compound & space group & case & method & ionization energy [eV] \\
\hline
RbC & Pnma & (010) surface, 7.0 Å film & HSE06 hybrid DFT & 3.85 \\
FeBi2HfO6 & P2_1/c & (010) face, 9.0-Å-thick slab & r2SCAN+rVV10 & 4.41 \\